With PBEsol, we obtain for the band of the O-H stretch of hydrogen-bonded OH bonded to Si and Zr (one mode per cell) at the reacting site after the step O-SiMe3* + ZrCl4 → O-ZrCl3* + SiMe3Cl (earlier: SiMe3(NMe2) binds at O-H and loses NMe2 as HNMe2) on hydroxylated α-cristobalite SiO2(101) (single silanols, 4.9 OH/nm²) (1.6 nm² cell) (remark: not checked against measurements; the product may have lower forms) an absolute IR intensity A per cell (E-field perpendicular to the surface) of 1.0 km/mol.